GGA-PBEsol run on ordered Ba₀.₅Sr₀.₅O₂ in C2/m, (2,2) superlattice finished: formation energy = -1.92 eV atom⁻¹
rev-vdW-DF2 run on paraelectric SbSI in Pnma finished: formation energy = -0.55 eV atom⁻¹ [experiment: SbSI (phase not stated): formation enthalpy -25.4 kcal/mol, or -0.367 eV/atom (vapour pressure measurement)]
PET-OMat-S (machine-learned potential) run on LaPd₂Ge₂ in I4/mmm finished: formation energy = -0.86 eV atom⁻¹
r2SCAN+rVV10 run on MoTe₂, free-standing 2D crystal finished: formation energy = -0.22 eV atom⁻¹
LAK run on alpha-MoSi2 in I4/mmm (remark: doubtful: it includes the strain energy of another functional's geometry) finished: formation energy = -0.38 eV atom⁻¹ [experiment: formation enthalpy -131.9 kJ/mol, or -0.4557 eV/atom (298 K)]
LDA run on Co₂Pd₂GeSi₃ in Pm finished: formation energy = -0.59 eV atom⁻¹
PET-OMat-S (machine-learned potential) run on Rb2Li2SeS in P21/m, 4 + 4 superlattice finished: formation energy = -1.19 eV atom⁻¹
GGA-PBEsol run on Hf₄Pt₂AlGa in Pmmm, (2,2) superlattice finished: formation energy = -0.67 eV atom⁻¹
PET-MAD-S 1.6+D3(BJ) (machine-learned potential) run on CdF2, sheet finished: formation energy = -2.33 eV atom⁻¹
PET-MAD-S 1.6 (machine-learned potential) run on ordered PbS₀.₅Se₀.₅ in P3m1 finished: formation energy = -0.64 eV atom⁻¹
GGA-PBE run on Ta₂NbCrP₄ in Pmn2₁, (2,2) superlattice finished: formation energy = -0.79 eV atom⁻¹
revPBE+D3 run on hexagonal Na₃Bi in P6₃/mmc (remark: doubtful: it includes the strain energy of another functional's geometry) finished: formation energy = -0.35 eV atom⁻¹ [experiment: formation enthalpy -45.5 kcal/mol (hexagonal, 298 K)]